{"formula": "PtCaAs", "sg": "P-6m2", "xc": "r²SCAN", "mean Bader effective charge QB of Ca [e]": 1.47, "mean Bader effective charge QB of Pt [e]": -1.01, "mean Bader effective charge QB of As [e]": -0.47}
{"formula": "Ga4Ti2Zr", "sg": "I4/mmm", "xc": "r²SCAN", "mean Bader effective charge QB of Zr [e]": 1.40, "mean Bader effective charge QB of Ti [e]": 1.05, "mean Bader effective charge QB of Ga [e]": -0.87}
{"formula": "Pt8Pd2Co", "sg": "C2/m", "xc": "r²SCAN", "mean Bader effective charge QB of Co [e]": 0.80, "mean Bader effective charge QB of Pd [e]": 0.12, "mean Bader effective charge QB of Pt [e]": -0.13}
{"formula": "Au3Rb3Sb2", "sg": "R-3m", "xc": "r²SCAN+rVV10", "mean Bader effective charge QB of Rb [e]": 0.77, "mean Bader effective charge QB of Au [e]": -0.52, "mean Bader effective charge QB of Sb [e]": -0.36}
{"formula": "C20H22Cl2N2O6PdS2", "sg": "P-1", "xc": "r²SCAN+rVV10", "mean Bader effective charge QB of Cl [e]": -0.58}
{"formula": "Mo2HfO8", "sg": "P-31c", "xc": "r²SCAN+rVV10", "mean Bader effective charge QB of Hf [e]": 2.82, "mean Bader effective charge QB of Mo [e]": 2.78, "mean Bader effective charge QB of O [e]": -1.05}
{"formula": "NpAuLi2O6", "sg": "C2/m", "xc": "r²SCAN", "mean Bader effective charge QB of Li [e]": 0.91, "mean Bader effective charge QB of Au [e]": 1.24, "mean Bader effective charge QB of Np [e]": 2.96, "mean Bader effective charge QB of O [e]": -1.00}
{"formula": "A15 Fe", "xc": "r²SCAN", "mean Bader effective charge QB of Fe [e]": 0.00}
{"formula": "GdCoAl4Si2", "sg": "P4/mmm", "xc": "r²SCAN", "mean Bader effective charge QB of Gd [e]": 1.52, "mean Bader effective charge QB of Co [e]": -4.29, "mean Bader effective charge QB of Al [e]": 1.71, "mean Bader effective charge QB of Si [e]": -2.04}
{"formula": "Cu(AsF6)2", "sg": "P-1", "xc": "r²SCAN+U+rVV10", "mean Bader effective charge QB of Cu [e]": 1.53, "mean Bader effective charge QB of As [e]": 3.26, "mean Bader effective charge QB of F [e]": -0.67}
{"formula": "NiRu2", "sg": "C2/c", "xc": "r²SCAN", "mean Bader effective charge QB of Ni [e]": 0.03, "mean Bader effective charge QB of Ru [e]": -0.01}
{"formula": "ScPSe3S", "sg": "P-1", "xc": "r²SCAN+rVV10", "mean Bader effective charge QB of Sc [e]": 1.81, "mean Bader effective charge QB of P [e]": 0.76, "mean Bader effective charge QB of Se [e]": -0.56, "mean Bader effective charge QB of S [e]": -0.88}
{"formula": "Co8YLaB2", "sg": "P6/mmm", "xc": "r²SCAN", "mean Bader effective charge QB of La [e]": 1.34, "mean Bader effective charge QB of Y [e]": 1.67, "mean Bader effective charge QB of Co [e]": -0.25, "mean Bader effective charge QB of B [e]": -0.52}
{"formula": "Al2Ni15Ca2", "sg": "R-3m", "xc": "r²SCAN", "mean Bader effective charge QB of Ca [e]": 1.36, "mean Bader effective charge QB of Ni [e]": -0.40, "mean Bader effective charge QB of Al [e]": 1.67}
{"formula": "CsFeSe2O8", "sg": "P-3m1", "xc": "r²SCAN+U", "mean Bader effective charge QB of Cs [e]": 0.93, "mean Bader effective charge QB of Fe [e]": 2.10, "mean Bader effective charge QB of Se [e]": 3.06, "mean Bader effective charge QB of O [e]": -1.14}
{"formula": "In2PtLa", "sg": "Cmcm", "xc": "r²SCAN", "mean Bader effective charge QB of La [e]": 1.48, "mean Bader effective charge QB of Pt [e]": -1.57, "mean Bader effective charge QB of In [e]": 0.05}
{"formula": "ScNi2In", "sg": "Fm-3m", "xc": "r²SCAN", "mean Bader effective charge QB of Sc [e]": 1.53, "mean Bader effective charge QB of Ni [e]": -0.76, "mean Bader effective charge QB of In [e]": -0.01}
{"formula": "YSr2NaF8", "sg": "I-4m2", "xc": "r²SCAN", "mean Bader effective charge QB of Na [e]": 0.92, "mean Bader effective charge QB of Sr [e]": 1.72, "mean Bader effective charge QB of Y [e]": 2.41, "mean Bader effective charge QB of F [e]": -0.85}
{"formula": "Sr6YScB6O18", "sg": "R-3", "xc": "r²SCAN", "mean Bader effective charge QB of Sr [e]": 1.66, "mean Bader effective charge QB of Y [e]": 2.30, "mean Bader effective charge QB of Sc [e]": 2.13, "mean Bader effective charge QB of B [e]": 2.39, "mean Bader effective charge QB of O [e]": -1.60}
{"formula": "ScGe2", "sg": "I41/amd", "xc": "r²SCAN", "mean Bader effective charge QB of Sc [e]": 1.51, "mean Bader effective charge QB of Ge [e]": -0.75}
{"formula": "TiBa3As3", "sg": "Cmce", "xc": "r²SCAN+rVV10", "mean Bader effective charge QB of Ba [e]": 1.28, "mean Bader effective charge QB of Ti [e]": 1.34, "mean Bader effective charge QB of As [e]": -1.73}
{"formula": "Mg4Pd3Au2", "sg": "C2/m", "xc": "r²SCAN", "mean Bader effective charge QB of Mg [e]": 1.59, "mean Bader effective charge QB of Pd [e]": -1.11, "mean Bader effective charge QB of Au [e]": -1.51}
{"formula": "UKRb2Te4", "sg": "P2/m", "xc": "r²SCAN+rVV10", "mean Bader effective charge QB of Rb [e]": 0.78, "mean Bader effective charge QB of K [e]": 0.77, "mean Bader effective charge QB of U [e]": 1.79, "mean Bader effective charge QB of Te [e]": -1.03}
{"formula": "Ti2CaS4", "sg": "C2/m", "xc": "r²SCAN", "mean Bader effective charge QB of Ca [e]": 1.51, "mean Bader effective charge QB of Ti [e]": 1.72, "mean Bader effective charge QB of S [e]": -1.24}
{"formula": "Sr5Sn2", "sg": "Ibam", "xc": "r²SCAN", "mean Bader effective charge QB of Sr [e]": 1.03, "mean Bader effective charge QB of Sn [e]": -2.59}
{"formula": "EuGeSbO6", "sg": "P312", "xc": "r²SCAN", "mean Bader effective charge QB of Eu [e]": 2.24, "mean Bader effective charge QB of Ge [e]": 2.54, "mean Bader effective charge QB of Sb [e]": 3.07, "mean Bader effective charge QB of O [e]": -1.31}
{"formula": "Al3Hf5N", "sg": "P63/mcm", "xc": "r²SCAN", "mean Bader effective charge QB of Hf [e]": 1.12, "mean Bader effective charge QB of Al [e]": -1.23, "mean Bader effective charge QB of N [e]": -1.89}
{"formula": "RbCsPo4", "sg": "P4/mmm", "xc": "r²SCAN+rVV10", "mean Bader effective charge QB of Cs [e]": 0.74, "mean Bader effective charge QB of Rb [e]": 0.77, "mean Bader effective charge QB of Po [e]": -0.38}
{"formula": "Al2ZnAuCa", "sg": "Imm2", "xc": "r²SCAN", "mean Bader effective charge QB of Ca [e]": 1.42, "mean Bader effective charge QB of Au [e]": -2.22, "mean Bader effective charge QB of Zn [e]": -0.36, "mean Bader effective charge QB of Al [e]": 0.58}
{"formula": "MnCu2RbCl8", "sg": "P-1", "xc": "r²SCAN+U+rVV10", "mean Bader effective charge QB of Rb [e]": 0.89, "mean Bader effective charge QB of Cu [e]": 1.02, "mean Bader effective charge QB of Mn [e]": 1.61, "mean Bader effective charge QB of Cl [e]": -0.57}
{"formula": "ScIn2Al", "sg": "P4/mmm", "xc": "r²SCAN", "mean Bader effective charge QB of Sc [e]": 1.35, "mean Bader effective charge QB of In [e]": -0.60, "mean Bader effective charge QB of Al [e]": -0.14}
{"formula": "Ir5Rh2La2", "sg": "R-3m", "xc": "r²SCAN", "mean Bader effective charge QB of La [e]": 1.59, "mean Bader effective charge QB of Rh [e]": -0.19, "mean Bader effective charge QB of Ir [e]": -0.56}